Computed values

Calculations on a Ge_Si-Hf_Si pair in alpha-quartz SiO2 in P3_221 (charge state -1, total spin 1/2, approximate point group C1) with PBEsol on HSE06 geometries (remark: a lower, rearranged state exists) yield a net spin on all the Ge atoms of 0.49 electrons, a net spin on all the Hf atoms of 0.00 electrons, a net spin on all the O atoms of 0.47 electrons and a net spin on all the Si atoms of 0.03 electrons.
Calculations on an extra Ge atom in organosilicate glass (SiCOH) with one methyl group to three Si (charge 0, mean over cells) with r²SCAN (remark: not checked against measurements; the glass is a bond-switching model) yield a barrier to migrate 10 Å from its lowest site of 2.74 eV.
With HSE06 on r²SCAN geometries, we obtain for an O atom (bonded to 1 In and 2 Ga; 2.91 Å from the defect) at an O vacancy with one H 3.9 Å away (charge -1; as H on metal; the missing O was bonded to 1 Ga and 3 Zn; the metals nearest to the vacant site are Ga at 1.6 Å, Zn at 1.6 Å, Ga at 2.0 Å, Ga at 3.2 Å and Ga at 3.3 Å) in amorphous oxide with a metal composition of In:Ga:Zn = 1:3:2 (remark: such values missed their lab check; a learned potential made the glass; it may ionize in a larger cell; metals trap two of the electrons, and in HSE06 such forms are almost never as stable as charge +1; the sign means little, as η is near 1) a quadrupole coupling C_Q of ¹⁷O of 4.65 MHz.
Calculations on an O atom (neighbours Zn at 2.00 Å (which has 5 O), In at 2.09 Å (6 O), In at 2.12 Å (6 O); 2.66 Å from the defect) at an O vacancy (charge +2; the missing O was bonded to 4 In; nearest metals In at 2.0 Å, In at 2.5 Å, In at 2.9 Å, In at 3.0 Å and Zn at 3.2 Å) in amorphous In-Zn-O with In:Zn = 5:1 with r²SCAN (remark: such values missed their lab check; a learned potential made the glass; includes a lasting rearrangement of the glass) yield a quadrupole coupling C_Q of ¹⁷O of -2.24 MHz and a field-gradient asymmetry η of 0.79.
Calculations on Sr on Hf's site next to a vacancy of O in HfZrO4 in Pc (polar orthorhombic phase, Hf and Zr in alternate (001) planes, charge -1, spin 1/2, on the O site with 2 Hf and 1 Zr at a mean 2.11 Å, about C1 symmetry, nucleus: O with 2 Hf at 2.09 to 2.33 Å and 2 Zr at 2.16 to 2.24 Å, 2.24 Å from the atom with the most spin) with r²SCAN on HSE06 geometries (remark: in a test radical the isotropic part was over 25% off the all-electron value) yield an isotropic ¹⁷O hyperfine coupling a of -18.3 MHz and an axial ¹⁷O hyperfine coupling b (A∥ = a + 2b) of -5.20 MHz.
With HSE, we obtain for a B_C-Be_Si pair in 4H-SiC (4H polytype, charge 0, spin 1/2, on the hexagonal site of Si and the quasi-cubic site of C, about Cs symmetry, nucleus: Si with 4 C at 1.86 to 1.90 Å, 3.68 Å from the atom with the most spin, mean of 2 alike) (remark: this charge is never the stable one; probably depends on the cell's size; the isotropic part lacks core polarization) a principal ²⁹Si hyperfine value (smallest in size) of 9.67 MHz, a principal ²⁹Si hyperfine value (middle in size) of 11.5 MHz and a principal ²⁹Si hyperfine value (largest in size) of 11.7 MHz.
With r²SCAN with half a core hole, we obtain for an O atom (neighbours Ga at 1.84 Å (which has 4 O), In at 2.12 Å (5 O), In at 2.21 Å (6 O); 2.47 Å from the defect) at an O vacancy (charge 0; the missing O was bonded to 2 In and 2 Ga; nearest metals Ga at 1.7 Å, Ga at 1.8 Å, In at 2.0 Å, In at 2.4 Å and In at 3.5 Å) in amorphous oxide with a metal composition of In:Ga:Zn = 3:2:1 (broadened by 1 eV, energy scale aligned to the experimental peak of ZnO) (remark: such values missed their lab check; a learned potential made the glass; includes a lasting rearrangement of the glass) an onset of the O K-edge absorption (where the cross-section reaches 0.25 Mb) of 531.59 eV, a centroid of the O K-edge absorption (over 528 to 548 eV) of 538.48 eV, a peak energy of the O K-edge absorption (1st of 3 peaks) of 534.6 eV, a peak energy of the O K-edge absorption (2nd of 3 peaks) of 537.8 eV and a peak energy of the O K-edge absorption (3rd of 3 peaks) of 539.1 eV.
With r²SCAN, we obtain for an O atom (bonded to 1 In and 2 Ga; 3.76 Å from the defect) at an O vacancy (charge 0; the missing O was bonded to 2 In and 1 Ga; nearest metals Ga at 1.6 Å, In at 1.7 Å, In at 2.7 Å, In at 2.9 Å and Ga at 3.4 Å) in amorphous In-Ga-O with In:Ga = 1:2 (remark: such values missed their lab check; a learned potential made the glass) a quadrupole coupling C_Q of ¹⁷O of 5.30 MHz and a field-gradient asymmetry η of 0.42.
Calculations on Sc on Si's site in Si2N2O in Cmc21 (net spin 1 μB at charge 0 and 0 μB at charge -1) with HISS (remark: such values missed their lab check) yield a relaxation energy (charge 0, from the geometry of charge -1) of 1.10 eV, a Huang Rhys factor (charge 0, from the geometry of charge -1) of 23, an effective phonon energy (charge 0, along the 0/-1 configuration coordinate) of 41 meV, a relaxation energy (charge -1, from the geometry of charge 0) of 1.31 eV, a Huang Rhys factor (charge -1, from the geometry of charge 0) of 23 and an effective phonon energy (charge -1, along the 0/-1 configuration coordinate) of 49 meV.
With r²SCAN, we obtain for Y lattice diffusion in face-centred cubic Rh (remark: this method missed its lab check) an energy of the substitutional Y above the most stable state of Y there of 0.00 eV and an energy of the pair of substitutional Y and a vacancy on Rh sites above the most stable state of Y there of 1.33 eV.
With HSE06 ΔSCF on r²SCAN geometries, we obtain for a Hf_Al-N_O pair in alpha-Al2O3 (charge 0, atom: Hf with 5 O at 1.98 to 2.15 Å and 1 N at 2.01 Å, part of the defect) (remark: such values missed their lab check, which had only other elements; the frozen core may make Hf's shifts 10 to 20% too large) a core-level Hf 4f binding-energy shift (relative to Hf on Al's site at charge +1) of -1.26 eV.
Calculations on Mn migration by the vacancy mechanism in VN in P-6m2 (on N's site, paired with a vacancy of N) with optB86b-vdW on r²SCAN geometries (remark: the same calculation in r2SCAN missed its lab check; a lower path may be missing) yield an activation energy of diffusion at a fixed vacancy concentration of 2.75 eV.
Calculations on 5.8 HBr nm⁻² on initially bare hexagonal La2O3(0001) (periodic surface cell, 1.20 nm² in area) with r²SCAN+rVV10 (remark: a rebuilt layer, which a real surface needn't reach; from a provisional projection) yield a mean H-O ICOHP (added H bonded to 1 O) of -9.37 eV and a mean H-O bond order ICOBI (added H bonded to 1 O) of 0.74.
Calculations on gaseous Sb(tBu)Cl2 (name: (tert-butyl)dichloroantimony) with CCSD(T)//ωB97X-D3(BJ) (remark: not checked against measurements) yield a vertical ionization energy of 9.08 eV, an adiabatic ionization energy of 8.58 eV, an adiabatic electron affinity of 1.42 eV and an anion vertical detachment energy of 2.95 eV.
With HSE06 on r²SCAN+rVV10 geometries, we obtain for 2H-MoS2 (P63/mmc) with a substitutional Ru_Mo density of 7.7×10²⁰ cm⁻³ (4.17% of the Mo sublattice) (bulk vdW solid, neutral dopant array, undoped-host lattice parameters from r2SCAN+rVV10, site point group mm2, SOC off) (remark: not checked against measurements; another form is close in energy, and other methods may prefer it; one dopant per cell can't show mixed charge states) a number of free carriers per dopant in the host's bands of 0.00.
Calculations on the etch step (*Ge)2(*GeH)Ge• + COF2(g) → (*Ge)2(*GeH)GeF + COF(g) (the dangling bond taking F from COF2) on H-terminated Ge(100)-(2×1) (one H per dimer atom) (simulation box with 1.28 nm² in-plane area) with HSE06-D3(BJ)//r²SCAN+rVV10 with a ωB97M-V cluster correction (remark: r2SCAN+rVV10 missed its lab check on barriers; semilocal DFT tends to lower or remove radicals' barriers) yield an activation barrier (from the adsorbed state) of 1.65 eV, a transition-state energy (relative to the separated reactants) of 1.43 eV, a reverse barrier (from the adsorbed products) of 1.20 eV and an overall barrier (largest rise from any state to a later one, desorption included) of 1.65 eV.